DFT results

| Crystal | Symmetry | Case | Functional | Result |
|---|---|---|---|---|
| LaYO₃ | No. 164 | +1.6% biaxial strain in the (0001) plane | PET-OMAD-S (machine-learned potential) | strain energy E_s 16.49 meV per atom; direction-averaged in-plane stress σ_ip (positive for tension) 2.591 GPa |
| B₃PAs₂ | No. 44 | +1.6% biaxial strain in the (100) plane | GFN1-xTB (tight binding) | strain energy E_s 7.617 meV per atom; direction-averaged in-plane stress σ_ip (positive for tension) 5.836 GPa |
| tetragonal PbTiO₃ | No. 99 | +0.75% uniaxial strain along [110] | SevenNet-0 (machine-learned potential) | strain energy E_s 0.378 meV per atom; applied uniaxial stress (σ > 0 for tension) 1.135 GPa |
| W₆Mo | No. 148 | +4.5% biaxial strain in the (0001) plane, other dimensions held | MACE-MPA-0 (machine-learned potential) | strain energy E_s 129.0 meV per atom; direction-averaged in-plane stress σ_ip (positive for tension) 24.85 GPa |
| RhCo₄Ni | No. 156 | +2.25% uniaxial strain along [1-100], other dimensions held | PET-OMat-S (machine-learned potential) | strain energy E_s 6.245 meV per atom; applied uniaxial stress (σ > 0 for tension) 7.507 GPa |
| Cu2PbO2 | C2/c | -0.75% biaxial strain in the (010) plane | GGA-PBE | strain energy E_s 0.509 meV per atom; direction-averaged in-plane stress σ_ip (positive for tension) -0.592 GPa |
| GaAl₂PAs₂ | No. 156 | +2.25% biaxial strain in the (0001) plane | GGA-PBE | strain energy E_s 10.72 meV per atom; direction-averaged in-plane stress σ_ip (positive for tension) 3.291 GPa |
| TiHfCN | No. 123 | +2% biaxial strain in the (001) plane, other dimensions held | PET-MAD-S 1.6 (machine-learned potential) | strain energy E_s 16.06 meV per atom; direction-averaged in-plane stress σ_ip (positive for tension) 11.06 GPa |
| GaAlAs2 | R3m | -1.6% biaxial strain in the (0001) plane | MACE-MPA-0 (machine-learned potential) | strain energy E_s 6.105 meV per atom; direction-averaged in-plane stress σ_ip (positive for tension) -2.655 GPa |
| In₄Al₂As₅Sb | No. 8 | -2% biaxial strain in the (100) plane | r²SCAN | strain energy E_s 8.486 meV per atom; direction-averaged in-plane stress σ_ip (positive for tension) -2.495 GPa |
| HfSi₅N₈ | No. 82 | -0.8% uniaxial strain along [001] | GFN1-xTB (tight binding) | strain energy E_s 0.296 meV per atom; applied uniaxial stress (σ > 0 for tension) -1.078 GPa |
| InGaPSb | P3m1 | -0.5% biaxial strain in the (0001) plane | GGA-PBEsol | strain energy E_s 0.593 meV per atom; direction-averaged in-plane stress σ_ip (positive for tension) -0.675 GPa |
| GeSiO₄ | No. 150 | -2% biaxial strain in the (0001) plane | rigid-ion Morse (force field) | strain energy E_s 5.913 meV per atom; direction-averaged in-plane stress σ_ip (positive for tension) -2.370 GPa |
| Zn₂PBr | No. 160 | -1% biaxial strain in the (0001) plane | PBE+D3(BJ) | strain energy E_s 2.139 meV per atom; direction-averaged in-plane stress σ_ip (positive for tension) -1.466 GPa |
| InAlAsSb | No. 25 | +3.6% uniaxial strain along [001] | GGA-PBEsol | strain energy E_s 5.813 meV per atom; applied uniaxial stress (σ > 0 for tension) 1.863 GPa |
| rock salt SnSb | No. 225 | +2.4% biaxial strain in the (001) plane, other dimensions held | SevenNet-l3i5 (machine-learned potential) | strain energy E_s 11.95 meV per atom; direction-averaged in-plane stress σ_ip (positive for tension) 2.514 GPa |
| Pb4S3Se | Pmmm | -1.2% biaxial strain in the (001) plane | PET-OMat-S (machine-learned potential) | strain energy E_s 2.223 meV per atom; direction-averaged in-plane stress σ_ip (positive for tension) -1.078 GPa |
| InGa₄P₃As₂ | No. 160 | +2% uniaxial strain along [0001] | GGA-PBE | strain energy E_s 3.593 meV per atom; applied uniaxial stress (σ > 0 for tension) 2.523 GPa |
| Sn₃Si₅ | No. 15 | -3.6% uniaxial strain along [100] | GFN1-xTB (tight binding) | strain energy E_s 9.788 meV per atom; applied uniaxial stress (σ > 0 for tension) -3.410 GPa |
| B₅N₂P₃ | No. 44 | +1% biaxial strain in the (010) plane | GGA-PBE | strain energy E_s 2.665 meV per atom; direction-averaged in-plane stress σ_ip (positive for tension) 5.008 GPa |
| NbW₂IrO₈ | No. 65 | +2.25% shear strain between [100] and [010] | GGA-PBE | strain energy E_s 0.877 meV per atom; shear stress τ 1.002 GPa |
| Cd₅HgS₃Se₃ | No. 8 | +3% biaxial strain in the (001) plane, other dimensions held | MACE-MPA-0 (machine-learned potential) | strain energy E_s 14.27 meV per atom; direction-averaged in-plane stress σ_ip (positive for tension) 2.527 GPa |
| willemite-II Si₃N₄ | - | -3% uniaxial strain along [001] | GGA-PBE | strain energy E_s 6.666 meV per atom; applied uniaxial stress (σ > 0 for tension) -7.184 GPa |
| MgCoO₂ | No. 47 | +2% biaxial strain in the (100) plane | rigid-ion Morse (force field) | strain energy E_s 7.625 meV per atom; direction-averaged in-plane stress σ_ip (positive for tension) 6.237 GPa |
| TiSiO₄ | No. 65 | +2% uniaxial strain along [001], other dimensions held | rigid-ion Morse (force field) | strain energy E_s 5.410 meV per atom; applied uniaxial stress (σ > 0 for tension) 8.973 GPa |
| MoReS₄ | No. 51 | +3% uniaxial strain along [010] | PBE+D3(BJ) | strain energy E_s 5.713 meV per atom; applied uniaxial stress (σ > 0 for tension) 3.110 GPa |
| Ge₂BiSb₃Te₈ | No. 160 | +1.5% biaxial strain in the (0001) plane | optB88-vdW | strain energy E_s 2.956 meV per atom; direction-averaged in-plane stress σ_ip (positive for tension) 0.933 GPa |
| RbVCl₃ | No. 194 | +2.25% biaxial strain in the (0001) plane, other dimensions held | MACE-MPA-0 (machine-learned potential) | strain energy E_s 2.437 meV per atom; direction-averaged in-plane stress σ_ip (positive for tension) 0.514 GPa |
| In₃Al₂P₅ | No. 160 | +0.8% uniaxial strain along [0001] | MACE-MPA-0 (machine-learned potential) | strain energy E_s 0.569 meV per atom; applied uniaxial stress (σ > 0 for tension) 0.942 GPa |
| Na₂ZnSiO₄ | No. 7 | +2.4% biaxial strain in the (001) plane, other dimensions held | GGA-PBE | strain energy E_s 6.530 meV per atom; direction-averaged in-plane stress σ_ip (positive for tension) 3.478 GPa |
| TiPtSi | No. 62 | +1.6% biaxial strain in the (001) plane | GGA-PBE | strain energy E_s 7.637 meV per atom; direction-averaged in-plane stress σ_ip (positive for tension) 4.966 GPa |
| NbW2CN2 | P-6m2 | +1.2% uniaxial strain along [0001] | PET-OMAD-S (machine-learned potential) | strain energy E_s 2.729 meV per atom; applied uniaxial stress (σ > 0 for tension) 6.900 GPa |